Calculated properties

Cu(111) (clean surface), surface Cu atom (bonded to H and 9 Cu, and to Ge of the adsorbate; 0.1 Å above the adsorbate-free surface's top heavy atom; one of 2 alike) beside intact adsorbed Ge2H6, 1.14 nm⁻² coverage by r2SCAN ΔSCF on r2SCAN+rVV10 geometries (remark: its lab check passed, but had no case like this; partly dissociated, with a bond stretched by over 18%; at best metastable, as a reacted form is lower) -> Cu 2p3/2 BE (vs. E$_F$, one-point calibration to experiment) 933.17 eV, ΔBE(Cu 2p3/2) vs. the substrate peak 0.36 eV, initial-state contribution to the substrate-referenced copper 2p3/2 binding-energy shift 0.49 eV, relaxation contribution to the Cu 2p3/2 chemical shift with respect to the substrate peak -0.13 eV